Calculated properties

SevenNet-l3i5 (machine-learned potential) run on Cs2SiH2F4 in C2/m, (010) surface plane, 8.8 Å film finished: surface energy = 0.29 J/m2
SCAN run on ilmenite-type magnesium metagermanate in R-3, (10-11) surface plane, 8.2 Å film (remark: doubtful: it includes the strain energy of another functional's geometry) finished: surface energy = 1.91 J/m2
r²SCAN run on Ag2S (disilver sulfide) in P212121, (001) surface plane, 10.6 Å film finished: surface energy = 0.45 J/m2
r2SCAN+SOC run on InSnSb in P3m1, (11-20) surface plane, 6.4 Å film (remark: doubtful: it includes the strain energy of another functional's geometry) finished: surface energy = 0.36 J/m2
HSE run on AuAg2SiSe4 in I-42m, (100) surface, 11.5 Å film (remark: doubtful: it includes the strain energy of another functional's geometry) finished: surface energy = 0.17 J/m2
MS1 run on BaLaAu4 in I-4m2, (100) surface, 8.4 Å film (remark: doubtful: it includes the strain energy of another functional's geometry) finished: surface energy = 0.75 J/m2
MACE-MPA-0 (machine-learned potential) run on NbVB in I4/mmm, (100) surface plane, 8.2 Å film finished: surface energy = 2.78 J/m2
rSCAN run on In5NP3As in R3m, (11-20) surface plane, 8.1 Å film (remark: doubtful: it includes the strain energy of another functional's geometry) finished: surface energy = 0.52 J/m2
r²SCAN run on LaIrSn in P-62m, (10-10) surface plane, 6.4 Å film finished: surface energy = 1.12 J/m2
GGA-PBEsol run on Co4PdAl5 in P4/mmm, (101) surface plane, 5.5 Å film finished: surface energy = 2.73 J/m2
MACE-MPA-0 (machine-learned potential) run on Ru4AuAl5 in P4/mmm, (110) surface plane, 8.6 Å film finished: surface energy = 1.90 J/m2
HSE run on MgAg2GeSe4 in I-4, (100) surface plane, 5.9 Å film (remark: doubtful: it includes the strain energy of another functional's geometry) finished: surface energy = 0.34 J/m2
r²SCAN run on MgSc2Hf in R-3m, (10-10) surface, 4.6 Å film finished: surface energy = 1.42 J/m2
r²SCAN run on monoclinic tungsten diphosphide, (010) surface plane, 9.4 Å film finished: surface energy = 1.88 J/m2
r2SCAN+rVV10 run on Y2ScAg in P4/mmm, (110) surface plane, 9.9 Å film finished: surface energy = 1.12 J/m2
BLYP run on Pb2SeTe in I41/amd, (100) surface plane, 9.4 Å film (remark: doubtful: it includes the strain energy of another functional's geometry) finished: surface energy = 0.06 J/m2
HSEsol run on ScV2B6 in P6/mmm, (10-10) surface, 4.5 Å film (remark: doubtful: it includes the strain energy of another functional's geometry) finished: surface energy = 4.59 J/m2
PET-OMAD-S (machine-learned potential) run on Ga2Al2P3As in P3m1, (11-20) surface plane, 7.8 Å film finished: surface energy = 0.79 J/m2
LDA run on HfGeO4 (hafnium germanate) in P4/nbm, (100) surface plane, 12.7 Å film (remark: doubtful: it includes the strain energy of another functional's geometry) finished: surface energy = 1.45 J/m2
r²SCAN run on Ag3In in Pmmn, (001) surface plane, 5.1 Å film finished: surface energy = 0.71 J/m2
GAM run on α-cuprous aluminum tetrabromide in P-42c, (101) surface plane, 5.0 Å film (remark: doubtful: it includes the strain energy of another functional's geometry) finished: surface energy = 0.08 J/m2
HSE run on YNi6Ge6 in P6/mmm, (10-11) surface, 11.5 Å film (remark: doubtful: it includes the strain energy of another functional's geometry) finished: surface energy = 1.30 J/m2
MACE-MPA-0 (machine-learned potential) run on RbNa2SbO4 in I-42m, (100) surface plane, 5.9 Å film finished: surface energy = 0.42 J/m2
MS-PBEl run on Bi2Se3 (dibismuth triselenide) in R-3c, (0001) surface plane, 6.5 Å film (remark: doubtful: it includes the strain energy of another functional's geometry) finished: surface energy = 0.22 J/m2
HSE run on ScZrN2 in P4/mmm, (110) surface plane, 6.8 Å film (remark: doubtful: it includes the strain energy of another functional's geometry) finished: surface energy = 1.50 J/m2
r²SCAN run on BaCuBSe3 in C2/m, (100) surface plane, 5.1 Å film finished: surface energy = 0.35 J/m2
r2SCAN+SOC run on BaScAuTe3 in P21/m, (110) surface, 11.5 Å film (remark: doubtful: it includes the strain energy of another functional's geometry) finished: surface energy = 0.37 J/m2
HSE run on Pt7Au2 in P-31m, (0001) surface, 13.7 Å film (remark: doubtful: it includes the strain energy of another functional's geometry) finished: surface energy = 1.49 J/m2
r²SCAN run on ScFeGe in I4/mmm, (001) surface plane, 12.5 Å film (remark: doubtful: it includes the strain energy of another functional's geometry) finished: surface energy = 0.79 J/m2
MACE-MPA-0 (machine-learned potential) run on CeSi2 (cerium disilicide) in I41/amd, (110) surface plane, 10.0 Å film finished: surface energy = 1.04 J/m2
GGA-PBEsol run on ErTiGe in P4/nmm, (100) surface, 4.0 Å film finished: surface energy = 1.42 J/m2
r2SCAN+SOC run on Nb (columbium) in Fd-3m, (111) surface plane, 6.6 Å film finished: surface energy = 2.51 J/m2; vs lab value: Nb (Im-3m): mean surface energy = 2.1 J/m² (high temperature, printed temperature unit doubtful)